compound; system; method; remark; 0 K bond dissociation energy [eV]
gas-phase dissociation La(NHMe)3 → La(NHMe)2 + NHMe; -; ωB97M-V//ωB97X-D3(BJ); not checked against measurements; 3.74
splitting of a free ZrCl3(NiPr2) molecule into neutral ZrCl2(NiPr2) and Cl fragments; -; ωB97M-V//ωB97X-D3(BJ); not checked against measurements; 5.10
the gas-phase dissociation NbF5(py) → NbF4(py) + F; py: pyridine; B2GP-PLYP-D3(BJ)//ωB97X-D3(BJ); not checked against measurements; 5.45
gas-phase dissociation MoF5(hmds) → MoF4(hmds) + F; hmds: bis(trimethylsilyl)amido; r²SCAN-D4//ωB97X-D3(BJ); not checked against measurements; 3.80